| Crystal | Symmetry | Case | Theory | Remark | Result |
|---|---|---|---|---|---|
| short-circuited Al(001)/KNbO3(001)/Al(001) capacitor with a tetragonal P4mm film | - | 16 cation planes thick, ending in NbO2 below and KO above, fcc Al strained to fit the film, abrupt single-domain model, polarized toward the top interface, planes counted from the interface that the polarization points away from | r2SCAN+rVV10 | not checked against measurements; an electrode reconstructed | mean cation Bader charge in cation plane 13 2.82 e; mean cation Bader charge in cation plane 14 0.83 e; mean cation Bader charge in cation plane 15 2.81 e; mean cation Bader charge in cation plane 16 0.78 e |
| MFM capacitor of tetragonal (P4mm) PbTiO3 (001) with its Co-terminated CoAl(001) top and bottom electrodes shorted | - | 17 cation planes thick, ending in TiO2, CsCl-type CoAl strained to fit the film, abrupt single-domain model, at the interface that the polarization points away from | r2SCAN+rVV10 | not checked against measurements | distance from the film's outermost cations to the electrode's first plane 2.12 Å; buckling of the electrode's first plane 0.00 Å; Bader charge of the nearer half of the electrode 2.42 e/nm²; mean Bader charge of the film's outermost O -1.18 e; greatest height of the film's O beyond its outermost cations 0.28 Å |
| SiH4 on the (10-11) surface of ruthenium | - | - | detailed balance with unit sticking on RPBE//rev-vdW-DF2 | the same calculation in rev-vdW-DF2 missed its lab check on binding energies; some starts fell apart, so it may be short-lived | log10 of the desorption rate constant in s⁻¹ (200 °C) -2.5; log10 of the desorption rate constant in s⁻¹ (300 °C) 0.4; log10 of the desorption rate constant in s⁻¹ (400 °C) 2.5 |
| β-Si3N4(0001) surface with 6.0 NH2/nm² and 6.0 NH/nm² | - | reaction N-H* + SiMe3Cl → N-SiMe3* + HCl (first ligand exchange), 1.50 nm² surface cell | r2SCAN+rVV10 | this method missed its lab check on barriers | activation barrier (from the adsorbed state) 1.04 eV; transition-state energy (relative to the separated reactants) 0.60 eV; reverse barrier (from an intermediate) 0.55 eV; overall barrier (largest rise from any state to a later one, desorption included) 1.04 eV |
| oxygen interstitial (O_i) in low-density amorphous InGaZnO4, density 5.53 g/cc | - | at a site where it rests at charge 0 as a peroxide ion, with O bonded to Zn at 1.89 Å, In at 2.10 Å, and O bonded to Ga at 1.88 Å, Zn at 2.13 Å | HSE06 hybrid DFT | a learned potential made the glass; not checked against measurements, and a related check on crystals missed; the RPA puts such levels lower in energy; one site in one model; includes a lasting rearrangement of the glass | transition level below conduction band (0/-2) 0.86 eV |
| W (110), bare | - | reaction [C2H5O]* + Hf(MeCp)2Me(OMe) → Me* + [C2H5O]Hf(MeCp)2(OMe) (Hf(MeCp)2Me(OMe) = methoxo(methyl)bis(methylcyclopentadienyl)hafnium) at a full inhibitor layer of ethanol (bound by EtOH → C2H5O* + ½ H2; 6.7 per nm²), less one molecule per cell,, surface cell area 1.48 nm², p = 10 Pa | transition-state theory on optB88-vdW//r2SCAN+rVV10 | not checked against measurements; a higher saddle may lie on the way; an inhibitor lifts off the surface, over an unknown barrier; from a constrained structure, not a true saddle; includes a rearrangement of the surface; the reference layer relaxed to a lower form; the top may be a constrained point on the way into the layer; with estimated vibrations | log10 of the net rate per site in s⁻¹, ignoring competing reactions (150 °C) -25.7; log10 of the net rate per site in s⁻¹, ignoring competing reactions (250 °C) -21.8; log10 of the net rate per site in s⁻¹, ignoring competing reactions (350 °C) -19.1 |
| the aqueous equilibrium [Ni(H2O)6]²⁺ + HS⁻ ⇌ [Ni(HS)(H2O)5]⁺ + H2O | - | ligand, in any protonation state: sulfide | LC-ωPBE-D3(BJ)/SMD//B3LYP-D4 with no outer waters | the same calculation in ωB97M-V/SMD missed its lab check; the method's mean absolute error on like measurements is 8.8 log units | log10 of the binding constant at 25 °C 12.6 |
| isolated Cu adatom on Cu(111) with in-surface Au at a concentration of 1/4 ML | - | - | r2SCAN+rVV10 | this method missed its lab check on metal adatoms; the added element's arrangement is assumed | adsorption energy from the free atom (negative if bound) -3.135 eV |
| Si2H6* on Si-terminated CoSi2(111) | - | - | rev-vdW-DF2 | this method missed its lab check; an adsorbed state has a lower form, perhaps behind a barrier | adsorption energy (negative if bound) -0.35 eV; formation energy (against SiH4(g) and H2(g)) -0.24 eV |
| aqueous cleavage of the P-O bond of [P(O)(OH)2-OP(O)2(OH)]⁻ by water | - | direct reaction in pure water with 3 more waters included explicitly, no intermediate adduct | DLPNO-CCSD(T)/CBS//B3LYP-D4 plus ωB97M-V/SMD solvation | this method missed its lab check | Gibbs energy barrier at 25 °C (largest rise from the reactants or any minimum reached first) 123.4 kJ/mol; log10 of the Eyring rate per bond in s⁻¹ (25 °C, in pure water) -8.8 |
| the reaction CHNH* → CH* + NH* on Si-terminated TiSi(210) (axes b < c < a) | - | - | optB88-vdW//rev-vdW-DF2 | the same calculation in rev-vdW-DF2 missed its lab check | activation barrier from the adsorbed reactant 0.89 eV |
| an isolated pair of neutral In and Tl atoms | - | lowest electronic state found, spin-unrestricted | scalar-relativistic r2SCAN | - | expectation value of S² (0.4 Å apart) 2.01; expectation value of S² (0.45 Å apart) 0.00; expectation value of S² (0.5 Å apart) 0.00; expectation value of S² (0.6 Å apart) 2.01; expectation value of S² (0.7 Å apart) 0.00; expectation value of S² (0.8 Å apart) 0.00 |
| HN(CH3)2 on the (321) surface of molybdenum | - | - | r2SCAN+rVV10//rev-vdW-DF2 | the same calculation in rev-vdW-DF2 missed its lab check | adsorption energy (negative if bound) -1.57 eV; formation energy (against CH4(g), NH3(g) and H2(g)) 0.54 eV |
| a-InGaZnO (In:Ga:Zn = 4:2:3) with one O atom replaced by N | - | O site originally coordinated by Ga (1.80 Å), Zn (1.89 Å) and In (2.14 Å), EF at the CBM, referenced to ½N2 and ½O2 | DD-PBE0 | a learned potential made the glass; not checked against measurements, and a related check on crystals missed; one site in one model | formation energy (charge +1) 6.04 eV; formation energy (charge -1) 3.49 eV |
| shorted BaTiO3 FeCAP (P4mm phase, (001) orientation) with MoO2-terminated SrMoO3(001) on both sides | - | 17 cation planes thick, ending in BaO, cubic perovskite SrMoO3 strained to fit the film, abrupt single-domain model, planes counted from the interface that the polarization points away from | r2SCAN+rVV10 | not checked against measurements | mean cation Bader charge in cation plane 13 1.56 e; mean cation Bader charge in cation plane 14 2.28 e; mean cation Bader charge in cation plane 15 1.56 e; mean cation Bader charge in cation plane 16 2.25 e; mean cation Bader charge in cation plane 17 1.55 e |
| 4H-SiC | - | point defect O_C, 4H polytype, charge +1, spin 1/2, on the hexagonal site of C, about Cs symmetry, nucleus: Si with 4 C at 1.88 to 1.89 Å, 3.09 Å from the atom with the most spin, mean of 2 alike | HSE06 hybrid DFT | the isotropic part lacks core polarization | isotropic ²⁹Si hyperfine coupling a -30.7 MHz; axial ²⁹Si hyperfine coupling b (A∥ = a + 2b) -1.17 MHz |
| α-Al2O3(0001) (initially bare) after replacement of 2.9 O/nm² with 2 Br per O | - | removal of one surface atom as AlBr3(g), 1.37 nm² surface cell | rev-vdW-DF2//r2SCAN+rVV10 | not checked against measurements; a rebuilt layer, which a real surface needn't reach; an upper bound | removal energy (at the easiest site found, with any ligands taken from the surface) 5.28 eV |
| wurtzite BeO | - | Cu_Be-Vac_Be, minimum-energy geometry along the jump path | HSE06 hybrid DFT | a rival form or path lies close; the supercell may bias an open shell's anisotropy; not checked against measurements | lowest principal value of the elastic dipole (positive if it expands the crystal) (charge -2, Fermi level at the valence band top) 7.7 eV; middle principal value of the elastic dipole (positive if it expands the crystal) (charge -2, Fermi level at the valence band top) 23.4 eV; highest principal value of the elastic dipole (positive if it expands the crystal) (charge -2, Fermi level at the valence band top) 25.6 eV |
| [Pd(H2O)4]²⁺(aq) + C3H4N2(aq) ⇌ [Pd(C3H4N2)(H2O)3]²⁺(aq) + H2O | - | ligand, in any protonation state: imidazole | ωB97M-V/C-PCM//B3LYP-D4 with no outer waters | the same calculation in ωB97M-V/SMD missed its lab check | log10 of the binding constant at 25 °C 16.2 |
| Zn_Al at the Σ5 (310)[001] STGB of CsCl-type RuAl | - | one Al atom replaced by solute per 0.84 nm² of GB, 2.0 Å from the boundary plane | r2SCAN meta-GGA | not checked against measurements | segregation energy from a substitutional site in bulk RuAl (negative if bound) -0.57 eV |
| regular network Ga-O bond near the interface of a-In3GaZn2O8 with an a-Al2O3 overlayer | - | 0.4 Å into the amorphous Al2O3 from interface 1, total charge 0, reaction: Ga-O + NH3 → Ga-NH2 + H-O | r2SCAN+rVV10 | one path at one site in one model; a doubtful saddle; no saddle lies above both ends; the products have a lower arrangement; not checked against measurements | reverse barrier 0.00 eV |
| TaN | Fm-3m, cubic | randomly distributed O_N substitutional defects, c = 5.8/100 per lattice site, or 12% relative to N sites only | r2SCAN on PBEsol geometries | the perfect host distorts too; many defects may have changed form on relaxing; a cell changed shape, which a film might not allow; not fully relaxed | rough share of the projected density of states at the Fermi level (on Ta) 87 %; rough share of the projected density of states at the Fermi level (on N) 12 %; rough share of the projected density of states at the Fermi level (on O) 1 % |
| amorphous SiO2 with an areal OH density of 4.1 groups/nm² | - | reaction O-H* + O-Si(OEt)3* → (O)2Si(OEt)2* + EtOH (later ligand exchange; following O-H* + Si(OEt)4 → O-Si(OEt)3* + EtOH; the grafted Si is bonded to one O of the surface), 1.45 nm² surface cell | HSE06-D3(BJ)//r2SCAN+rVV10 | r2SCAN+rVV10 missed its lab check on barriers; one patch of a glass that a learned potential made | activation barrier 1.32 eV; reverse barrier (from the adsorbed products) 0.67 eV |
| unsupported (110) nanosheet comprising 8 cationic layers of m-Hf0.5Zr0.5O2 (P21/c) | - | interleaved Hf and Zr planes, top and bottom surfaces each with 1 H2O adsorbed per 38 Å² cell | r2SCAN on r2SCAN+rVV10 geometries | not checked against measurements | energy relative to the bulk monoclinic (P21/c) phase and free H2O at 0 K 233.3 meV per cation; energy of the crystal that it was cut from relative to the bulk monoclinic (P21/c) phase 0.3 meV per cation |